Calculated properties

Calculations on Na3AsP2H18 (space group P-3m1) with DFT (PBE) yield a mixing energy relative to NaPH<sub>6</sub> and NaAsH<sub>6</sub> in the R-3m structure of 1.475 meV per atom.